{"compound": "clean (100) surface of TiN", "system": "MoCl5 adsorbed on a full inhibitor layer of 2,2,6,6-tetramethyl-3,5-heptanedione (enol) (bound by Hthd → C11H19O2* + ½ H2; 1.7 per nm²), A = 1.78 nm², P = 10 Pa", "method": "transition-state theory on rev-vdW-DF2//r2SCAN+rVV10", "remark": "not checked against measurements; with estimated vibrations", "log₁₀ of the equilibrium fractional surface coverage of the undissociated molecule at 400 °C, reactions excluded": 0.0}
{"compound": "OH-terminated amorphous HfO2 (6.7 OH nm⁻²)", "system": "reaction Hf(NMe2)4 → HfC8H24N4(H)* (in which the surface's O-H bond parts, with what it took from the surface in brackets; Hf(NMe2)4 = tetrakis(dimethylamido)hafnium) at a full inhibitor layer of 1,2-ethanedithiol (bound by ethanedithiol + OH* → C2H5S2* + H2O; 3.3 per nm²), A = 1.19 nm², P = 10 Pa", "method": "transition-state theory on optB88-vdW//r2SCAN+rVV10", "remark": "not checked against measurements; one patch of a glass that a learned potential made; other bonds change too; the product can fall back, so it assumes a further step that takes 1 s; with estimated vibrations", "log10 of the net turnover frequency in s⁻¹ at 150 °C, neglecting competing reactions": -5.2, "log10 of the net turnover frequency in s⁻¹ at 250 °C, neglecting competing reactions": -8.2, "log10 of the net turnover frequency in s⁻¹ at 350 °C, neglecting competing reactions": -10.2}
{"compound": "clean tungsten (110) surface", "system": "reaction [C11H19O2]* + HfCl4 → Cl* + [C11H19O2]HfCl3* at a full inhibitor layer of 2,2,6,6-tetramethyl-3,5-heptanedione (enol) (bound by Hthd → C11H19O2* + ½ H2; 1.3 per nm²), A = 1.48 nm², P = 10 Pa", "method": "transition-state theory on r2SCAN+rVV10", "remark": "not checked against measurements; from a constrained structure, not a true saddle; the top may be a constrained point on the way into the layer; with estimated vibrations", "log10 of the attempt frequency for reaction from the adsorbed state in s⁻¹ at 250 °C": 11.6}
{"compound": "OH-terminated amorphous SiO2 (4.1 OH nm⁻²)", "system": "reaction O-H* + MoCl5 → O-MoCl4* + HCl at a full inhibitor layer of (dimethylamino)dimethyl(octyl)silane (bound by SiMe2(nOct)(NMe2) + H* → SiC10H23* + C2H7N; 2.8 per nm²), less one molecule per cell,, in-plane cell area 1.45 nm²", "method": "rev-vdW-DF2//r2SCAN+rVV10", "remark": "not checked against measurements; one patch of a glass that a learned potential made; the reference layer relaxed to a lower form; the slab has a lower form", "ETS − E(separated reactants) [eV]": 0.13, "reaction barrier from the adsorbed state [eV]": 0.74, "ΔETS, inhibited minus uninhibited surface, each at its best site [eV]": 0.44, "reaction energy with the products still adsorbed, referenced to the separated reactants [eV]": 0.11, "reaction energy from the separated reactants to the separated products [eV]": 0.02}